DFT results

Co₄PtRh₃ (R3m) was studied in DFT-r2SCAN, where its density of states within about 0.2 eV of the Fermi level equals 1.074 states/eV per atom, its spin polarisation near the Fermi level equals -42.01 % and its largest spin moment on one atom equals 2.126 μB.